Compound  Functional  Remark  Material density [g/cm^3]
a-As–Te–Se (13 at.% As, 39 at.% Te and 48 at.% Se)  r²SCAN+rVV10  a learned potential made the glass  5.03